Simulation summary

delafossite CoO2Pt (-1.2% biaxial strain in the (0001) plane) was studied in r²SCAN, where its strain energy per atom equals 4.676 meV per atom and its direction-averaged in-plane stress σip (positive for tension) equals -6.249 GPa.